Hg2Cd2Se3Te (No. 6) (ε_biax = +1.5% in the (100) plane) was studied in r²SCAN, where its lattice constant a equals 7.141 angstrom, its b-axis lattice constant equals 4.494 angstrom, its lattice parameter c equals 7.798 angstrom, its density equals 6.573 g/cc, its mean nearest-neighbour (NN) spacing equals 2.695 angstrom and its shortest Se–neighbor distance in the first coordination shell equals 2.650 angstrom.

In2Ga3N5 (No. 119) was studied in HSE, where its lattice constant a equals 3.306 angstrom, its lattice parameter c equals 23.60 angstrom, its density equals 6.551 g/cc and its mean nearest-neighbour (NN) spacing equals 2.017 angstrom.